Computed values

When the reaction N-H* + MoO2Cl2 → N-MoO2Cl* + HCl (first ligand exchange) on NH2/H-terminated Si(100)-(2×1), one of each per dimer, with all NH2 groups on the same side of the dimer row (1.18 nm² cell) is calculated with transition-state theory on HSE06-D3(BJ)//r2SCAN+rVV10 (remark: r2SCAN+rVV10 missed its lab check on barriers; the products lie above the transition state), the log₁₀ of the first-order rate constant for reaction from the adsorbed state, in s⁻¹, at 100 °C is 6.5, the log₁₀ of the first-order rate constant for reaction from the adsorbed state, in s⁻¹, at 200 °C is 7.7, the log₁₀ of the first-order rate constant for reaction from the adsorbed state, in s⁻¹, at 300 °C is 8.5 and the log₁₀ of the first-order rate constant for reaction from the adsorbed state, in s⁻¹, at 400 °C is 9.1. When the reaction O-H* + HfCl4 → O-HfCl3* + HCl (first ligand exchange) on (0001) surface of β-Si3N4 covered by 6.0 OH and 6.0 NH per nm² (1.50 nm² cell) is calculated with transition-state theory on rev-vdW-DF2//r2SCAN+rVV10 (remark: r2SCAN+rVV10 missed its lab check on barriers; a lower path may exist; the products lie above the transition state), the log₁₀ of the first-order rate constant for reaction from the adsorbed state, in s⁻¹, at 300 °C is 2.4 and the log₁₀ of the first-order rate constant for reaction from the adsorbed state, in s⁻¹, at 400 °C is 3.9. We ran transition-state theory on RPBE//r2SCAN+rVV10 on the etch step (*O)3Si(CH3) + HF(g) + NH3(g) → (*O)2SiF(CH3) + *OH + NH3(g) (HF breaking the Si-O back bond, with NH3 as the proton's relay) on a-SiO2 with Si-CH3 species at an areal density of 4.1 nm⁻² (at the Si that starts bonded to O at 1.61, O at 1.64, O at 1.66 and C at 1.84 Å, whose 1.66 Å bond breaks, 1.45 nm² cell) (remark: r2SCAN+rVV10 missed its lab check on barriers; may include the release of crowding strain; one patch of a glass that a learned potential made; one site of one small amorphous model) and found that its base-10 logarithm of the first-order rate constant in s⁻¹ for reaction of the adsorbed reactant at 25 °C is 1.9, its base-10 logarithm of the first-order rate constant in s⁻¹ for reaction of the adsorbed reactant at 250 °C is 6.0 and its base-10 logarithm of the first-order rate constant in s⁻¹ for reaction of the adsorbed reactant at 600 °C is 8.2. We ran transition-state theory on rev-vdW-DF2//r2SCAN+rVV10 on the reaction SbH3(g) → SbH2* + H* (dissociative adsorption) at the two atoms of one dimer (bare Ge and bare Ge) on bare silicon (001) wafer surface, 2×1 reconstructed (2.36 nm² cell) (remark: r2SCAN+rVV10 missed its lab check on barriers; a barrierless path may exist) and found that its log₁₀ of the first-order rate constant for reaction from the adsorbed state, in s⁻¹, at 800 °C is 9.6 and its log₁₀ of the first-order rate constant for reaction from the adsorbed state, in s⁻¹, at 1000 °C is 10.1. When the reaction Ge2H6(g) → GeH3* + GeH3* (dissociative adsorption; GeH3 goes to the Si atom and GeH3 to the P atom) at the two atoms of one dimer (bare Si and bare P) on otherwise H-terminated Si(001)-(2×1) (2.36 nm² cell) is calculated with transition-state theory on HSE06-D3(BJ)//r2SCAN+rVV10 with a ωB97M-V cluster correction (remark: r2SCAN+rVV10 missed its lab check on barriers), the log₁₀ of the first-order rate constant for reaction from the adsorbed state, in s⁻¹, at 800 °C is 9.1 and the log₁₀ of the first-order rate constant for reaction from the adsorbed state, in s⁻¹, at 1000 °C is 9.7. When the reaction O-Sn(iPr)(NMe2)2* + H2O → O-Sn(iPr)(NMe2)(OH)* + HNMe2 (co-reactant's ligand exchange; following O-H* + Sn(iPr)(NMe2)3 → O-Sn(iPr)(NMe2)2* + HNMe2; the grafted Sn is bonded to two O of the surface) on amorphous InGaZnO4 with 6.9 OH/nm² (1.16 nm² cell) is calculated with transition-state theory on HSE06-D3(BJ)//r2SCAN+rVV10 (remark: r2SCAN+rVV10 missed its lab check on barriers; one patch of a glass that a learned potential made), the log₁₀ of the first-order rate constant for reaction from the adsorbed state, in s⁻¹, at 300 °C is 6.3 and the log₁₀ of the first-order rate constant for reaction from the adsorbed state, in s⁻¹, at 400 °C is 7.3. When the reaction BH2* → BH* + H* (decomposition of an adsorbed fragment; the group's H moves to a surface Ge atom that is two bonds from its site, and its B atom bonds to a surface Sn atom that is bonded to its site) at the two atoms of one dimer (Ge-BH2 and Sn-H) on otherwise unpassivated Ge(001)-(2×1) (2.56 nm² cell) is calculated with transition-state theory on HSE06-D3(BJ)//r2SCAN+rVV10 (remark: r2SCAN+rVV10 missed its lab check on barriers; the surface rearranged as it relaxed), the common logarithm of the reaction rate constant over the barrier (s⁻¹) at T = 300 °C is -2.8, the common logarithm of the reaction rate constant over the barrier (s⁻¹) at T = 400 °C is -0.4 and the common logarithm of the reaction rate constant over the barrier (s⁻¹) at T = 500 °C is 1.4. We ran transition-state theory on r2SCAN+rVV10 on the etch step *ReCl4 + *Cl → ReCl5(g) (the Re is an adatom, and takes Cl from the terrace) on Re(0001) with 3.8 Cl/nm² on the terrace (1.05 nm² cell) (remark: not checked against measurements; a higher saddle may lie on the way; the products lie above the transition state) and found that its log10(k [s⁻¹]) of the activated step at 25 °C is 0.2, its log10(k [s⁻¹]) of the activated step at 250 °C is 5.5 and its log10(k [s⁻¹]) of the activated step at 600 °C is 8.3. When the reaction C5H5* + H* → CpH (ligand's removal by adsorbed hydrogen; following CpH → C5H5* + H*) on bare W(110) surface (1.13 nm² cell) is calculated with transition-state theory on r2SCAN+rVV10 (remark: not checked against measurements; the products lie above the transition state), the common logarithm of the reaction rate constant over the barrier (s⁻¹) at T = 100 °C is 0.7, the common logarithm of the reaction rate constant over the barrier (s⁻¹) at T = 200 °C is 3.4, the common logarithm of the reaction rate constant over the barrier (s⁻¹) at T = 300 °C is 5.1 and the common logarithm of the reaction rate constant over the barrier (s⁻¹) at T = 400 °C is 6.3. When the reaction O-H* + AlMe2Cl → O-AlMeCl* + CH4 (first ligand exchange) on amorphous Ta2O5 with 4.7 OH per nm² (1.27 nm² cell) is calculated with transition-state theory on RPBE//r2SCAN+rVV10 (remark: r2SCAN+rVV10 missed its lab check on barriers; one patch of a glass that a learned potential made; other bonds change too), the log₁₀ of the first-order rate constant for reaction from the adsorbed state, in s⁻¹, at 100 °C is 4.4, the log₁₀ of the first-order rate constant for reaction from the adsorbed state, in s⁻¹, at 200 °C is 6.1, the log₁₀ of the first-order rate constant for reaction from the adsorbed state, in s⁻¹, at 300 °C is 7.2 and the log₁₀ of the first-order rate constant for reaction from the adsorbed state, in s⁻¹, at 400 °C is 8.0. We ran transition-state theory on rev-vdW-DF2//r2SCAN+rVV10 on the etch step (*C)3Si(OH) + HF(g) + HF(g) → (*C)3SiF + HF(g) + H2O(g) (HF replacing OH, with a second HF as the proton's relay) on 4H-SiC(0001), with one OH on each top Si atom (0.98 nm² cell) (remark: r2SCAN+rVV10 missed its lab check on barriers; on the hexagonally stacked one of this polytype's two terraces) and found that its log10 of the first-order rate constant in s⁻¹ for reaction of the adsorbed reactant at 25 °C is -19.3, its log10 of the first-order rate constant in s⁻¹ for reaction of the adsorbed reactant at 250 °C is -6.2 and its log10 of the first-order rate constant in s⁻¹ for reaction of the adsorbed reactant at 600 °C is 0.7. When the reaction F* + BF2* → BF3 (ligand's removal by a reducing agent's fragment; following BF3 → BF2* + F*; the grafted B is bonded to one Ru of the surface) on bare Ru(0001) surface (1.01 nm² cell) is calculated with transition-state theory on rev-vdW-DF2//r2SCAN+rVV10 (remark: not checked against measurements), the common logarithm of the reaction rate constant over the barrier (s⁻¹) at T = 100 °C is 9.6, the common logarithm of the reaction rate constant over the barrier (s⁻¹) at T = 200 °C is 10.2, the common logarithm of the reaction rate constant over the barrier (s⁻¹) at T = 300 °C is 10.6 and the common logarithm of the reaction rate constant over the barrier (s⁻¹) at T = 400 °C is 10.8. We ran transition-state theory on RPBE//r2SCAN+rVV10 on the etch step (*Ge)2(*GeH)GeF + HF(g) + NH3(g) → (*Ge)2GeF2 + *GeH2 + NH3(g) (HF breaking the Ge-Ge dimer bond, with NH3 as the proton's relay) on (2×1) Ge(100) with one hydrogen atom chemisorbed on each atom of the surface dimers (1.28 nm² cell) (remark: r2SCAN+rVV10 missed its lab check on barriers) and found that its base-10 logarithm of the first-order rate constant in s⁻¹ for reaction of the adsorbed reactant at 25 °C is -4.8, its base-10 logarithm of the first-order rate constant in s⁻¹ for reaction of the adsorbed reactant at 250 °C is 2.5 and its base-10 logarithm of the first-order rate constant in s⁻¹ for reaction of the adsorbed reactant at 600 °C is 6.3. When the reaction O-SiMe2(NMe2)* + H2O → O-SiMe2(OH)* + HNMe2 (co-reactant's ligand exchange; following O-H* + SiMe2(NMe2)2 → O-SiMe2(NMe2)* + HNMe2; the grafted Si is bonded to one O of the surface) on hydroxylated (-111) surface of monoclinic HfO2, bearing 2.3 terminal and 2.3 bridging OH groups per square nanometre (1.31 nm² cell) is calculated with transition-state theory on rev-vdW-DF2//r2SCAN+rVV10 (remark: r2SCAN+rVV10 missed its lab check on barriers; a higher saddle may lie on the way; the barrier may be largely the molecule's release from another site), the log₁₀ of the first-order rate constant for reaction from the adsorbed state, in s⁻¹, at 400 °C is -3.0. When the reaction O-H* + ZnEt2 → O-ZnEt* + C2H6 (first ligand exchange) on hydroxylated α-Al2O3(0001), with 15.3 bridging OH per nm² (1.37 nm² cell) is calculated with transition-state theory on r2SCAN+rVV10 (remark: this method missed its lab check on barriers), the log₁₀ of the first-order rate constant for reaction from the adsorbed state, in s⁻¹, at 100 °C is 4.8, the log₁₀ of the first-order rate constant for reaction from the adsorbed state, in s⁻¹, at 200 °C is 6.5, the log₁₀ of the first-order rate constant for reaction from the adsorbed state, in s⁻¹, at 300 °C is 7.6 and the log₁₀ of the first-order rate constant for reaction from the adsorbed state, in s⁻¹, at 400 °C is 8.3. We ran transition-state theory on HSE06-D3(BJ)//r2SCAN+rVV10 on the reaction Cl* + H* → HCl(g) (recombinative desorption) at neighbouring atoms of two dimers in one row (Si-Cl and Si-H) on otherwise clean Si(001)-2×1 with one As atom at the other end of the first atom's dimer (2.36 nm² cell) (remark: r2SCAN+rVV10 missed its lab check on barriers; the saddle may be that of another motion) and found that its common logarithm of the reaction rate constant over the barrier (s⁻¹) at T = 400 °C is -7.5, its common logarithm of the reaction rate constant over the barrier (s⁻¹) at T = 600 °C is -2.4, its common logarithm of the reaction rate constant over the barrier (s⁻¹) at T = 800 °C is 0.8 and its common logarithm of the reaction rate constant over the barrier (s⁻¹) at T = 1000 °C is 3.1.